DFT (LDA) predicts that CaGeTe2 (R-3m) (at 2 GPa) has a V/N of 26.9 Å^3/atom.

DFT (PBEsol) predicts that orthorhombic Ba$_2$Zn$_2$SiPb (Amm2, No. 38) has a V/N of 28.9 Å^3/atom.

r2SCAN+D3(BJ) predicts that monoclinic ScSb$_3$Se$_4$TeS (Pm, No. 6) has a harmonic mean of the directional hole effective masses of 0.280 m₀, a highest zone-center phonon frequency of the computed cell of 248.8 1/cm and an enthalpy of mixing ΔH$_{mix}$ from the Pm end members ScSb$_3$Se$_4$Te$_2$ and ScSb$_3$Se$_4$S$_2$ of 23.24 meV per atom.

DFT (r2SCAN) predicts that trigonal vanadium tantalum niobium carbide (VTa$_3$Nb$_2$C$_3$) (P3m1, No. 156) (remark: doubtful) has a N(E) within ~0.2 eV of E$_F$ of 0.292 states/eV per atom.